{"formula": "ordered Sc0.25In0.25Al0.5N", "sg": "Pm, no. 6", "xc": "PET-OMAD-S (machine-learned potential)", "bulk modulus [GPa]": 161}